Simulation summary

At the rev-vdW-DF2 level, RuI2 adsorbed on Ru(0001) shows a nearest-neighbor distance from adsorbate Ru to surface Ru of 2.36 Å, a minimum bond length from adsorbed-species iodine to surface ruthenium of 2.69 Å and a longest Ru-I bond length in the adsorbate of 2.76 Å.